Simulation summary

According to r2SCAN+rVV10, the 121Sb Mössbauer parameters of Zn2Ca2Sb3 (#12) has an average Mössbauer isomer shift (IS) referenced to InSb of 0.93 mm/s.
According to r2SCAN+rVV10, MgSr2Se3 (#62) has an electric field gradient (EFG) V_zz at magnesium nuclei of 0.24 ×10²¹ V/m², an asymmetry parameter of the electric field gradient at Mg of 0.78, a magnitude of C_Q(Mg) of 1.16 MHz and a max. NQR freq. (Mg) of 0.317 MHz.